DFT results

Task: estimate the r2SCAN ΔSCF on r2SCAN+rVV10 geometries result for an N atom (in C4H12N2Sb; bonded to 2 C and Sb; accepting an H bond from O; one of 2 alike) of the adsorbed product of the step O-H* + Sb(NMe2)3 → O-Sb(NMe2)2* + HNMe2 on hydroxylated α-Al2O3(0001), with 15.3 bridging OH per nm² (coverage 0.73 per nm²) (remark: not checked against measurements; the product may have lower forms; less sure, as electrons probably drifted into a level that the hole pulls down).
Answer: core-level N 1s binding-energy shift (relative to N bonded to 2 C and Sb in gaseous Sb(NMe2)3) -0.76 eV and final-state (screening) part of the N 1s shift (relative to N bonded to 2 C and Sb in gaseous Sb(NMe2)3) -0.72 eV

Q: What does HSE06 ΔSCF on r2SCAN+rVV10 geometries give for an N atom (in C4H12NO3Si; bonded to H, C and Si; accepting an H bond from O, donating an H bond to O) of the adsorbed product of the step O-SiH2(NHtBu)* + O3 → O-SiH(NHtBu)(OOOH)* (earlier: SiH2(NHtBu)2 binds at O-H and loses NHtBu as tBuNH2) on α-cristobalite SiO2(101) with 4.9 single silanols per nm² (coverage 0.61 per nm²) (remark: not checked against measurements; the product may have lower forms)?
A: The core-level N 1s binding-energy shift (relative to N bonded to H, C and Si in gaseous SiH2(NHtBu)2) is 0.71 eV.

Task: estimate the PBEsol ΔSCF on r2SCAN+rVV10 geometries result for an N atom (bonded to 2 C and Si) of intact adsorbed SiMe2(NMe2)2 on Al(111) (clean surface) (coverage 0.91 per nm²) (remark: not checked against measurements; the hole is probably overscreened in this small cell; a charge-transfer final state, so the main line may lie higher).
Answer: work-function-corrected N 1s BE shift (adsorbate-free surface Φ added) relative to N bonded to 2 C and Si in gas-phase Me2Si(NMe2)2 0.58 eV

Q: What does HSE06 ΔSCF on r2SCAN+rVV10 geometries give for an N atom (bonded to 2 C and Zr) of intact adsorbed ZrCp(NMe2)3 on bare monoclinic HfO2(-111) (coverage 0.76 per nm²) (remark: not checked against measurements)?
A: The N 1s core-level binding-energy shift relative to N bonded to 2 C and Zr in gaseous ZrCp(NMe2)3, averaged over 3 such atoms is -0.32 eV.

Q: What does PBEsol ΔSCF on HSE06 geometries give for an N atom (bonded to 4 Ga at 1.91 to 1.97 Å; 2.4 Å from the defect's centre; 0.9 Å into the Al0.25Ga0.75N from the interface at the Ga face (0001) of GaN) at interstitial H (charge -1; 2.3 Å into the Al0.25Ga0.75N from the interface at the Ga face (0001) of GaN) in a stack of fully strained Al0.25Ga0.75N epilayer on GaN(0001) (remark: atoms' shifts narrowly missed their lab check; one small model of the interface; the alloy is an ordered stand-in)?
A: The N 1s core-level shift relative to the same atom in the defect-free structure is -0.69 eV, the N 1s chemical shift due to initial-state effects, relative to the same atom in the defect-free system is -0.67 eV and the N 1s ΔBE, final-state part (with defect minus without, same atom) is -0.02 eV.

Q: What does HSE06 ΔSCF on r2SCAN geometries give for silicon substituting for aluminum adjacent to yttrium substituting for aluminum in AlN (aluminum nitride) (charge -1, atom: N with 1 Si at 1.80 Å, 2 Al at 1.84 to 1.85 Å and 1 Y at 2.25 Å, 1.8 Å from the defect) (remark: such values missed their lab check)?
A: The binding-energy shift of the N 1s photoemission peak from its position in the defect-free material is -1.12 eV.

Task: estimate the PBEsol ΔSCF on r2SCAN geometries result for boron substituting for gallium adjacent to scandium substituting for gallium in GaN (gallium(III) nitride) (charge 0, atom: N with 1 B at 1.61 Å, 2 Ga at 1.98 Å and 1 Sc at 2.10 Å, 1.6 Å from the defect) (remark: such values missed their lab check).
Answer: binding-energy shift of the N 1s photoemission peak from its position in the defect-free material -0.25 eV

Task: estimate the PBEsol ΔSCF on r2SCAN+rVV10 geometries result for an N atom (in C8H20N2Ti; bonded to 2 C and Ti; one of 2 alike) of the adsorbed product of the step O-H* + O-Ti(NEt2)3* → (O)2Ti(NEt2)2* + HNEt2 (earlier: Ti(NEt2)4 binds at O-H and loses NEt2 as HNEt2) on anatase TiO2(001) hydroxylated to 4.7 terminal OH groups/nm² (coverage 0.78 per nm²) (remark: not checked against measurements; the real surface's full reconstruction is left out; the product may have lower forms).
Answer: core-level N 1s binding-energy shift (relative to N bonded to 2 C and Ti in gaseous Ti(NEt2)4) 0.52 eV